Calculated properties

NaYAs₂O₇ (No. 5), under uniaxial strain of +2% in the [100] direction, other dimensions fixed by r²SCAN (remark: doubtful: two programs disagree under PBEsol) => minimum distance from As to its nearest neighbors 1.663 Å
InGa2AlN2As2 (Pm) by r²SCAN => minimum distance from As to its nearest neighbors 2.342 Å, longest As–neighbour distance in the first coordination sphere 2.520 Å
Sc3AsS2Se4 (Cm) by r2SCAN+D3(BJ) => minimum distance from As to its nearest neighbors 2.415 Å, longest As–neighbour distance in the first coordination sphere 2.520 Å
ordered LaP₀.₂₅As₀.₂₅Sb₀.₅ (No. 10) by r²SCAN => minimum distance from As to its nearest neighbors 3.113 Å, longest As–neighbour distance in the first coordination sphere 3.114 Å